First-principles data

At the DFT (PBE) level, cubic InCsCl3 in Fm-3m shows a hole mass (harmonic mean over directions) of 0.748 m_e.
At the DFT (PBE) level, monoclinic GeZrO4 in Pc (remark: doubtful) shows a hole mass (harmonic mean over directions) of 3.193 m_e.
According to optB88-vdW, rhombohedral MoTeSe in R3m has a hole mass (harmonic mean over directions) of 1.063 m_e, a shear modulus (Hill average) of 26.34 GPa, a Young's modulus (Hill average) of 65.78 GPa, an elastic constant C11 of 137.7 GPa, an elastic constant C12 of 38.51 GPa and an elastic constant C13 of 15.38 GPa.
At the r2SCAN+rVV10 level, WMoSe2S2 in P-6m2 (2 + 2 superlattice) shows a hole mass (harmonic mean over directions) of 0.778 m_e.